| crystal | symmetry | functional | computed band gap E<sub>g</sub> [eV] |
|---|---|---|---|
| TiNi4Cu3 | I4/mmm | r²SCAN | 0.00 |
| LiCa2PuO6 | P21/c | HSE06 | 3.16 |
| tetragonal Cu<sub>8</sub>P | #139 | r²SCAN | 0.00 |
| NaPbO(AsO4) | C2/c | HSE06 | 2.81 |